Simulation summary

- beta-trisilicon tetranitride (space group P6$_{3}$/m), missing N atom, charge +2, spin 1/2, on the N site with 3 Si at a mean 1.73 Å, about Cs symmetry, nucleus: Si with 4 N at 1.72 to 1.76 Å, 2.96 Å from the atom with the most spin, mean of 4 alike: PBEsol on HSE06 geometries (remark: this charge is never the stable one) net spin on the atom (in its Voronoi cell) 0.003 electrons
- monoclinic hafnium(IV) oxide, F–H defect pair (F$_\text{O}$–H$_\text{i}$), charge -1, spin 1/2, on the O site with 3 Hf at a mean 2.08 Å, about C1 symmetry, nucleus: Hf with 6 O at 2.10 to 2.20 Å and 1 F at 2.19 Å, with the most spin: HSE (remark: this charge is never the stable one) net spin on the atom (in its Voronoi cell) 0.240 electrons, net s spin on the atom (in its PAW sphere) 0.002 electrons, net p spin on the atom (in its PAW sphere) 0.003 electrons, net d spin on the atom (in its PAW sphere) 0.204 electrons
- elemental silicon, As–vacancy defect pair (As$_\text{Si}$–v$_\text{Si}$), charge 0, spin 1/2, about Cs symmetry, nucleus: Si with 4 Si at 2.36 Å, 3.82 Å from the atom with the most spin: PBEsol on HSE06 geometries net spin on the atom (in its Voronoi cell) 0.036 electrons
- 3C-carborundum, interstitial C, 3C polytype, charge 0, spin 1, about D2d symmetry, nucleus: Si with 4 C at 1.78 to 1.89 Å, 1.78 Å from the atom with the most spin, mean of 4 alike: DD-PBE0 on HSE06 geometries net spin on the atom (in its Voronoi cell) 0.055 electrons